Formula  Symmetry  System  Theory  Remark  Result
Ru3Ir2Cu2Al3  P-1  neutral Ru vacancy (14-fold site), 30-atom cell  GGA-PBEsol  -  electronic density of states near the Fermi level (within about 0.4 eV) 0.859 states/eV per atom
AuCu₄Mg₂Zn₂ intermetallic  Imm2, orthorhombic  -  GGA-PBEsol  -  electronic density of states near the Fermi level (within about 0.4 eV) 0.290 states/eV per atom; ΔE_mix vs. I4/mmm AuCu₄Zn₄ and I4/mmm AuCu₄Mg₄ -15.16 meV/atom
Ti2TaW2N5  P3m1  neutral Ta vacancy, 40-atom cell  r²SCAN  -  electronic density of states near the Fermi level (within about 0.4 eV) 0.405 states/eV per atom
ditungsten boride  I4/mcm, tetragonal  -  DFT-LDA  -  electronic density of states near the Fermi level (within about 0.4 eV) 0.556 states/eV per atom
LaRu₂SiP  Fmm2, orthorhombic  -  GGA-PBEsol  -  electronic density of states near the Fermi level (within about 0.4 eV) 0.429 states/eV per atom
Zr₃Pt₄Si₄ (zirconium platinum silicide)  Immm, orthorhombic  neutral Si on the Zr site (Si_Zr) (13-fold site), simulation box of 33 atoms  HSE  -  electronic density of states near the Fermi level (within about 0.4 eV) 0.267 states/eV per atom
ScPtGa intermetallic  P-62m, hexagonal  -  MS0  -  electronic density of states near the Fermi level (within about 0.4 eV) 0.547 states/eV per atom
MgIn₅Se₈ (magnesium indium selenide)  I-4m2, tetragonal  neutral Se monovacancy (V_Se) (next to 3 In and 1 Mg), simulation box of 28 atoms  HISS  -  electronic density of states near the Fermi level (within about 0.4 eV) 0.155 states/eV per atom
orthorhombic copper monoselenide  -  -  HSE12s  -  electronic density of states near the Fermi level (within about 0.4 eV) 0.303 states/eV per atom
Hf₅ZrSi₃ (hafnium zirconium silicide)  Amm2, orthorhombic  -  TM  -  electronic density of states near the Fermi level (within about 0.4 eV) 0.553 states/eV per atom; ΔE_mix vs. P-62m Hf₂Si and P-62m Zr₂Si -12.87 meV/atom
TaSnSe₂ (tantalum tin selenide)  P6₃/mmc, hexagonal  neutral B interstitial (Bᵢ), simulation box of 32 atoms  vdW-DF-cx  doubtful: the cells may differ in a second way, such as a distortion that only some of them made, so their differences needn't come from the stated change  electronic density of states near the Fermi level (within about 0.4 eV) 0.240 states/eV per atom
Hf₂Mo₃Ge₄ (hafnium molybdenum germanide)  P2₁/c, monoclinic  -  HISS  -  electronic density of states near the Fermi level (within about 0.4 eV) 0.466 states/eV per atom
ScHfIr₂ intermetallic  Cmmm, orthorhombic  -  TPSS  -  electronic density of states near the Fermi level (within about 0.4 eV) 0.535 states/eV per atom
Mg₂WMoO₆ (magnesium tungsten molybdenum oxide)  R3, rhombohedral  Sb substituting for Mg (Sb_Mg) (site 1 of 2), site fraction 1/8  GGA-PBEsol  -  electronic density of states near the Fermi level (within about 0.4 eV) 0.345 states/eV per atom; spin polarization around the Fermi energy -25.36 %; total spin magnetic moment of the cell 6.986 μB; largest local magnetic moment (spin contribution) 1.494 μB
Cu₄Al₇NiO₁₆ (copper aluminum nickel oxide)  Cmm2, orthorhombic  dopants close together  r²SCAN  doubtful  electronic density of states near the Fermi level (within about 0.4 eV) 0.270 states/eV per atom; spin polarization around the Fermi energy -97.55 %; total spin magnetic moment of the cell 6 μB; largest local magnetic moment (spin contribution) 0.670 μB
TiPd₉Te₂ (titanium palladium telluride)  P4/mmm, tetragonal  neutral Te monovacancy (V_Te), simulation box of 24 atoms  GGA-PBEsol  -  electronic density of states near the Fermi level (within about 0.4 eV) 0.806 states/eV per atom
Ta₆Nb₅ intermetallic  C2/m, monoclinic  neutral Ta monovacancy (V_Ta) (site 3 of 3), simulation box of 33 atoms  HSE  -  electronic density of states near the Fermi level (within about 0.4 eV) 1.077 states/eV per atom
ScTiRh  P4/nmm  Fe substituting for Rh, 1 in 8  HSE  -  electronic density of states near the Fermi level (within about 0.4 eV) 0.495 states/eV per atom
Ca₃Mg₂Ag intermetallic  P4/mmm, tetragonal  neutral Mg on the Ag site (Mg_Ag), simulation box of 24 atoms  LAK  -  electronic density of states near the Fermi level (within about 0.4 eV) 0.724 states/eV per atom
Mg₆Sn₅Bi intermetallic  C2/m, monoclinic  -  HSE  -  electronic density of states near the Fermi level (within about 0.4 eV) 0.362 states/eV per atom
WIr2Al8  Immm  -  r²SCAN+SOC  -  electronic density of states near the Fermi level (within about 0.4 eV) 0.245 states/eV per atom
TiIr₂In intermetallic  P4/mmm, tetragonal  neutral Ti monovacancy (V_Ti), simulation box of 32 atoms  r²SCAN+D3(BJ)  -  electronic density of states near the Fermi level (within about 0.4 eV) 0.344 states/eV per atom
V₄Cr₃Ru intermetallic  Pmmm, orthorhombic  -  r²SCAN  -  electronic density of states near the Fermi level (within about 0.4 eV) 0.652 states/eV per atom
D88 Zr₅Si₃  -  -  rSCAN  -  electronic density of states near the Fermi level (within about 0.4 eV) 0.481 states/eV per atom